First-principles data

Calculations on chalcopyrite copper aluminum ditelluride with PBEsol yield a lowest zone-center optical phonon frequency (negative if imaginary) of 54.09 cm-1. With PET-OMat-S (machine-learned potential), we obtain for In$_{3}$PAsSb (P3m1, trigonal) a lowest zone-center optical phonon frequency (negative if imaginary) of 31.51 cm-1. With PBEsol, we obtain for a two-dimensional structure of WSeTe (biaxial in-plane strain ε = +2%) a lowest zone-center optical phonon frequency (negative if imaginary) of 138.8 cm-1. Calculations on gold thallium telluride (AuTlTe$_{2}$) (I-4m2, tetragonal) (-0.75% (001) biaxial strain) with r²SCAN yield a lowest zone-center optical phonon frequency (negative if imaginary) of 33.22 cm-1. Calculations on ordered In$_{0.25}$Ga$_{0.5}$Al$_{0.25}$Sb (Cm, monoclinic) with PBEsol yield a lowest zone-center optical phonon frequency (negative if imaginary) of 31.54 cm-1. Calculations on MnPtPdNi intermetallic (Pmmm, orthorhombic) with PET-OMat-S (machine-learned potential) yield a lowest zone-center optical phonon frequency (negative if imaginary) of 119.8 cm-1. With PBE, we obtain for NiSi2 (Fm-3m) a lowest zone-center optical phonon frequency (negative if imaginary) of 296.4 cm-1. Calculations on Ge3Si5 (Cm) (-1.5% uniaxial strain along [100]) with PET-OMat-S (machine-learned potential) yield a lowest zone-center optical phonon frequency (negative if imaginary) of 77.50 cm-1.